First-principles data

r2SCAN run on low-density a-InGaZnO4 model with ρ = 4.75 g·cm⁻³, O atom (bonded to 1 Ga and 2 Zn; 2.74 Å from the defect) at an O vacancy holding one H (charge -1; as H on metal; the missing O was bonded to 1 In and 3 Zn; nearest metals Zn at 1.7 Å, In at 2.0 Å, Zn at 2.3 Å, Zn at 3.1 Å and Zn at 3.2 Å) (remark: such values missed their lab check; a learned potential made the glass; it may ionize in a larger cell; metals trap two of the electrons, and in HSE06 such forms are almost never as stable as charge +1) finished: nuclear quadrupole coupling constant C_Q of ¹⁷O = 5.52 MHz, asymmetry parameter of the nuclear quadrupole interaction = 0.48